Simulation summary

According to r²SCAN, Ar bound to the Ti vacancy in Ti$_{2}$AlC in P6$_{3}$/mmc (Ar coordinated by 5 Ti and 7 Al, one Al displaced from its lattice site onto the Ti sublattice) (remark: not checked against measurements; the lone vacancy reconstructs, with one Al atom moved from its own site to a site of Ti) has an interstitial Ar–vacancy binding energy without zero-point correction (positive = attractive) of 3.82 eV and a ZPE-corrected binding energy of interstitial argon to the vacancy (positive for attraction) of 3.84 eV.
At the RPBE on rescaled r2SCAN geometries level, Ar trapped at a vacancy of N in WN in Pm-3m (Ar next to 4 W and 8 N) (remark: not checked against measurements; the lowest interstitial has a host atom off its site, which may take a high barrier to reach; in the undisturbed crystal it would dissolve less, bind to vacancies much more strongly and perhaps move faster; the small cell strains the interstitial, raising its energy) shows an interstitial Ar–vacancy binding energy without zero-point correction (positive = attractive) of 3.56 eV and a zero-point-corrected vacancy binding energy E$_{bind}$ of interstitial Ar (ZPE from r2SCAN, positive when binding is favorable) of 3.56 eV.